Calculated properties

At the DFT-LDA level, HgCdSe2 (space group Cm, monoclinic) (at 4 GPa) shows a theoretical band gap E_g of 0.00 eV.